DFT results

| Crystal | Space group | Case | Functional | Average nearest-neighbor distance ⟨d_NN⟩ [Å] | Geometric slab thickness excluding atomic radii [Å] | Minimum distance between any two atoms [Å] |
|---|---|---|---|---|---|---|
| NbPS | Immm | (001) surface, 18.0 Å film | PBE | 2.468 | 16.75 | 2.259 |
| low quartz (SiO2) | - | (10-10) slab, 5.7 Å thick | PBEsol | 1.588 | 6.160 | 1.514 |
| GaAl3AsSb3 | R3m | (11-20) slab, 10.8 Å thick | PBE | 2.599 | 9.374 | 2.440 |
| PdZn | R-3m | (11-20) slab, 4.2 Å thick | LDA | 2.540 | 2.789 | 2.529 |
| ThPt2Si2 | P4/nmm | (100) slab, 6.4 Å thick | r2SCAN | 2.554 | 4.546 | 2.357 |
| AgInTe2 | I-42d | (110) slab, 9.0 Å thick | LDA | 2.695 | 7.607 | 2.641 |
| hcp Sr | P63/mmc | (10-10) slab, 14.5 Å thick | PBEsol | 4.131 | 12.02 | 4.102 |
| SiGe2N4 | P21/m | (010) surface, 4.5 Å film | PBEsol | 1.732 | 3.742 | 1.625 |